Computed values

Al5As3N2 (I-4m2) was studied in DFT-PBEsol (remark: without LO-TO splitting), where its ω_max(Γ) equals 584 cm⁻¹.
Ag2HgBr2I2 (P1) (-0.75% biaxial strain in the (010) plane) was studied in DFT-r2SCAN (remark: without LO-TO splitting), where its ω_max(Γ) equals 143 cm⁻¹.
Within DFT-r2SCAN, AgCdCuSe4Si (I-4) (at the lattice parameters of AgCuZnSiSe4) (remark: without LO-TO splitting) is found to have an ω_max(Γ) of 436 cm⁻¹.
Within DFT-PBEsol, ordered Fe3Sn0.5Si0.5 (P4/mmm) (remark: without LO-TO splitting) is found to have an ω_max(Γ) of 344 cm⁻¹.